monoclinic hafnium oxide, (In<sub>Hf</sub> + Zr<sub>Hf</sub>) complex, charge 0, spin 1/2, about C1 symmetry, nucleus: O with 2 Hf at 2.07 to 2.11 Å, 1 O at 2.33 Å and 1 In at 2.49 Å, with the most spin by r2SCAN on HSE06 geometries (remark: in a test radical the isotropic part was over 25% off the all-electron value) -> ¹⁷O isotropic hyperfine coupling constant -78.5 MHz, uniaxial hyperfine constant b of the oxygen-17 nucleus (A∥ = a + 2b) -88.8 MHz
theta-alumina, (N<sub>O</sub> + V<sub>Al</sub>) complex, charge +3, spin 1/2, on the Al site with 4 O at a mean 1.77 Å and the O site with 3 Al at a mean 1.83 Å, about Cs symmetry, nucleus: O with 3 Al at 1.76 to 1.86 Å, 2.99 Å from the atom with the most spin, mean of 2 alike by HSE -> ¹⁷O isotropic hyperfine coupling constant -3.93 MHz, uniaxial hyperfine constant b of the oxygen-17 nucleus (A∥ = a + 2b) -1.38 MHz, C<sub>Q</sub>(¹⁷O) 3.63 MHz, quadrupolar asymmetry parameter η<sub>Q</sub> 0.33, spin density integrated over the atom's Voronoi cell 0.006 electrons, local p-channel spin population (PAW-sphere projection) 0.005 electrons